{"formula": "BaSn4Te3S2", "sg": "R-3m", "xc": "r²SCAN", "density [g/cm³]": 5.67, "cohesive energy [eV/atom]": 3.47}